DFT results

[rev-vdW-DF2] elementary step SiF2* → SiF* + F* on Si-terminated MoSi2(10-11) (hexagonal phase): Si-F distance in the transition state (breaking bond) = 1.75 Å, magnitude of the transition state's imaginary frequency (rigid slab) = 49 cm-1, net Bader charge on the adsorbate in the transition state = -0.38 e, zero-point correction to the forward barrier = -0.02 eV
[rev-vdW-DF2] SiFN(CH3)2(ads) → SiN(CH3)2(ads) + F(ads) on Si-terminated CoSi2(111): Si-F distance in the transition state (breaking bond) = 2.19 Å, magnitude of the transition state's imaginary frequency (rigid slab) = 146 cm-1, net Bader charge on the adsorbate in the transition state = -0.30 e, zero-point correction to the forward barrier = -0.04 eV
[rev-vdW-DF2] SiFCH3* → SiCH3* + F* on W(110): Si-F distance in the transition state (breaking bond) = 2.10 Å, magnitude of the transition state's imaginary frequency (rigid slab) = 161 cm-1, net Bader charge on the adsorbate in the transition state = -0.53 e, zero-point correction to the forward barrier = -0.01 eV
[rev-vdW-DF2] decomposition of SiClF3* into SiClF2* and F* over Ni/Si-terminated NiSi(010) (lattice constants ordered b < a < c): Si-F distance in the transition state (breaking bond) = 1.70 Å, magnitude of the transition state's imaginary frequency (rigid slab) = 128 cm-1, net Bader charge on the adsorbate in the transition state = -0.39 e, zero-point correction to the forward barrier = -0.04 eV
[rev-vdW-DF2] the reaction SiF2CH3* → SiFCH3* + F* on Ni-terminated δ-Ni2Si(100) (axes b < a < c): Si-F distance in the transition state (breaking bond) = 2.21 Å, magnitude of the transition state's imaginary frequency (rigid slab) = 168 cm-1, net Bader charge on the adsorbate in the transition state = -0.34 e, zero-point correction to the forward barrier = -0.03 eV
[rev-vdW-DF2] surface reaction SiF3CH3* → SiF2CH3* + F* on the Si-terminated MnP-type RhSi(011) surface (axes b < a < c): Si-F distance in the transition state (breaking bond) = 1.78 Å, magnitude of the transition state's imaginary frequency (rigid slab) = 155 cm-1, net Bader charge on the adsorbate in the transition state = -0.30 e, zero-point correction to the forward barrier = -0.02 eV
[rev-vdW-DF2] SiHF3(ads) → SiHF2(ads) + F(ads) on Si-terminated NbSi2(10-12): Si-F distance in the transition state (breaking bond) = 2.67 Å, magnitude of the transition state's imaginary frequency (rigid slab) = 400 cm-1, net Bader charge on the adsorbate in the transition state = -1.06 e, zero-point correction to the forward barrier = -0.08 eV
[rev-vdW-DF2] loss of one F atom from adsorbed SiClF2 to the surface, forming SiClF* and F*, on Si-terminated WSi2(112) in the tetragonal phase (remark: the surface itself rearranges): Si-F distance in the transition state (breaking bond) = 2.18 Å, magnitude of the transition state's imaginary frequency (rigid slab) = 55 cm-1, net Bader charge on the adsorbate in the transition state = -0.76 e, zero-point correction to the forward barrier = -0.03 eV
[rev-vdW-DF2] dissociation of adsorbed SiClF2 into adsorbed SiClF and adsorbed F on the Ru/Si-terminated (110) surface of CsCl-type RuSi: Si-F distance in the transition state (breaking bond) = 2.84 Å, magnitude of the transition state's imaginary frequency (rigid slab) = 26 cm-1, net Bader charge on the adsorbate in the transition state = -0.61 e, zero-point correction to the forward barrier = -0.03 eV
[rev-vdW-DF2] the reaction SiF3I* → SiF2I* + F* on Si-terminated Mo3Si(110) (remark: DFT didn't follow the whole path): Si-F distance in the transition state (breaking bond) = 1.66 Å, magnitude of the transition state's imaginary frequency (rigid slab) = 144 cm-1, net Bader charge on the adsorbate in the transition state = -0.23 e, zero-point correction to the forward barrier = -0.03 eV
[rev-vdW-DF2] the reaction SiCl2F2* → SiCl2F* + F* on Si-terminated TaSi2(10-12) (remark: the saddle is mainly another motion than the bond's breaking): Si-F distance in the transition state (breaking bond) = 1.73 Å, magnitude of the transition state's imaginary frequency (rigid slab) = 46 cm-1, net Bader charge on the adsorbate in the transition state = -0.40 e, zero-point correction to the forward barrier = -0.03 eV
[rev-vdW-DF2] dissociation of adsorbed SiH2F2 into adsorbed SiH2F and adsorbed F on the Si-terminated (021) surface of C49-TiSi2 (indexed with a < c < b): Si-F distance in the transition state (breaking bond) = 1.93 Å, magnitude of the transition state's imaginary frequency (rigid slab) = 175 cm-1, net Bader charge on the adsorbate in the transition state = -0.71 e, zero-point correction to the forward barrier = -0.04 eV